gas-phase dissociative ionization e⁻ + V(NMe2)4 → V(NMe2)3 + NMe2⁺ + 2 e⁻
functional: r²SCAN-D4//ωB97X-D3(BJ)
remark: not checked against measurements; a ground state's spin is unsure; the ion is taken intact, though it has a lower isomer
thermochemical threshold energy at 0 K: 11.64 eV

gas-phase dissociative ionization e⁻ + InH3(NCMe) → InH3 + MeCN⁺ + 2 e⁻, NCMe: acetonitrile
functional: PBE0-D3(BJ)//ωB97X-D3(BJ)
remark: not checked against measurements
thermochemical threshold energy at 0 K: 12.32 eV